Computed values

crystal & space group & method & remark & highest phonon wavenumber at q = 0 (without LO–TO splitting) [cm⁻¹] \\
\hline
Y$_{2}$STe$_{2}$ & P$\bar{6}$m2, no. 187 & MACE-MPA-0 (machine-learned potential) & without LO-TO splitting & 309 \\